Calculated properties

Mn1 Pt2 Zr1 (space group No. 123), neutral Pt-site vacancy (VPt), 32-atom cell by SOGGA → density of states within about 0.4 eV of the Fermi level 0.597 states/eV per atom, spin polarisation near the Fermi level -75.91 %, net spin moment of the cell 23.19 μB, largest spin moment on one atom 3.159 μB